Formula, Space group, Functional, Remark, Calculated minimum vertical band gap [eV], observed
Ga2O3, R3m, BLYP, -, 2.005, "Ga2O3 (β, C2/m): smallest direct gap = 4.9 eV (ARPES)"
CaTlInN2, Cm, HSE06@PBE, "doubtful: the step to a band edge, which was taken from another method's bands, may not hold here", 1.118, -